formula; space group; case; functional; remark; result
RbLiCdTe2; I-4m2; -; DFT (PBEsol); -; conduction-band effective mass 0.15 mₑ
FeTa2S6; C2/m; point defect V_Ta×, 27-atom cell; rVV10; -; "mean density of states in a window of roughly ±0.4 eV centred on EF 0.362 states/eV per atom; spin polarization around the Fermi energy -44.41 %; total spin magnetic moment of the cell 6.903 μ_B; largest atomic spin magnetic moment 2.127 μ_B"
MnAg3S4; I-42m; -; HSE06 hybrid DFT; -; theoretical band gap Eg 0.0 eV
CrGeO4; I41md; (110) surface plane, 8.8 Å film; r²SCAN+rVV10; doubtful: it includes the strain energy of another functional's geometry; γ_surf 1.6 J/m2
Pd6Ge2S; P-62m; (10-10) surface plane, 6.0 Å film; HSE12s; -; theoretical band gap Eg 0.0 eV
CaIrGaAl; R3m; (11-20) surface, 12.8 Å film; r²SCAN+SOC; -; work function Φ 4.1 eV
RbAu2PSe4; I222; (100) surface plane, 12.8 Å film; HSE06 hybrid DFT; -; theoretical band gap Eg 2.5 eV
fluorite-type PtSn2; -; point defect Pb_Sn, 1 in 16; r²SCAN+SOC; doubtful: it includes the strain energy of another functional's geometry; substitution energy E_sub 0.4 eV
CuInCr4S8; F-43m; point defect As_S (next to 3 Cr and 1 In), 1 in 16; r2SCAN meta-GGA; -; "length of lattice vector a 10.12 Å; mean dopant–neighbour distance over the 4 closest atoms 2.484 Å; relative change in volume per atom 0.625 %"
CsK2Br3; Immm; point defect Cs_K×, 30-atom cell, from the pure elements; HSE06 hybrid DFT; -; E_form 0.0 eV
TiSnSe2Te2; P2/m; -; HSE03+SOC; -; theoretical band gap Eg 0.0 eV
Pt2Ag3; R-3m; point defect Zn_Ag (next to 6 Ag and 6 Pt), 1 in 21; rev-vdW-DF2; doubtful: it includes the strain energy of another functional's geometry; substitution energy E_sub -0.7 eV
BaPt4Si4; I4/m; (100) surface plane, 12.7 Å film; HSE06 hybrid DFT; -; theoretical band gap Eg 0.0 eV
Ga4Se3S; Pmn21; neutral S vacancy, 32-atom cell, from the pure elements; PBEsol+D3; doubtful: it includes the strain energy of another functional's geometry; E_form 3.3 eV
Ag2FeSiS4; Pc; -; DFT (PBEsol); -; "mean density of states in a window of roughly ±0.4 eV centred on EF 0.327 states/eV per atom; spin polarization around the Fermi energy -90.07 %; largest atomic spin magnetic moment 3.074 μ_B"
Ca2IrPdZn; Imm2; (100) surface plane, 8.3 Å film; DFT (PBEsol); -; work function Φ 3.3 eV